Calculated properties

compound, space group, theory, remark, "E_mix (ref. Al₂PAs and Ga₂PAs, both P4̄m2) [meV/atom]"
ordered Al₀.₂₅Ga₀.₇₅P₀.₅As₀.₅, Fmm2, HSE06 hybrid DFT, doubtful: it includes the strain energy of another functional's geometry, 1.964